Calculated properties

rev-vdW-DF2//r2SCAN+rVV10 predicts that adsorption structure of N2O on bare, non-hydroxylated m-HfO2(-111) (coverage 0.76 per nm², intact) has an Ead (negative values indicate attraction to the surface) of -0.42 eV.
RPBE//r2SCAN+rVV10 gives the etch step (*Si)SiH3 + *Si-H → *Si-*Si + SiH4(g), where the two that stay were already bonded before the step (SiH4 leaving, with a neighbour's H; once the site has reacted with 2 H2) on H-terminated Si(100)-(2×1), one H per dimer atom (1.18 nm² cell) (remark: r2SCAN+rVV10 missed its lab check on desorption; a better way to the gas may need less) a reaction energy of the product desorption step of -0.36 eV.
r2SCAN-D4//ωB97X-D3(BJ) predicts that gaseous MoCl3Br (name: bromotrichloromolybdenum) (remark: the singlet is spin-contaminated, so the true gap is probably about twice this) has a triplet-to-singlet electronic energy change of 0.41 eV.
r2SCAN-D4//ωB97X-D3(BJ) predicts that the gas-phase dissociative electron attachment e⁻ + MoCl5(OMe2) → MoCl4(OMe2) + Cl⁻ (remark: not checked against measurements) has a thermodynamic threshold (T = 0 K) of -1.51 eV.